Computed values

Formula  Symmetry  Theory  Result
AgCu2Al  I4/mmm  PBEsol  resistivity times mean free path, ρλ (mean over directions) 7.664 10⁻¹⁶ Ω m²; resistivity times mean free path, ρλ (in the basal plane) 7.382 10⁻¹⁶ Ω m²; resistivity times mean free path, ρλ (along c) 8.298 10⁻¹⁶ Ω m²; Poisson's ratio (Hill average) 0.368
CaMgLi  I4mm  PBEsol  resistivity times mean free path, ρλ (mean over directions) 13.52 10⁻¹⁶ Ω m²; resistivity times mean free path, ρλ (in the basal plane) 13.53 10⁻¹⁶ Ω m²; resistivity times mean free path, ρλ (along c) 13.48 10⁻¹⁶ Ω m²; Poisson's ratio (Hill average) 0.253; longitudinal speed of sound in a polycrystal 5.188 km/s; transverse speed of sound in a polycrystal 2.985 km/s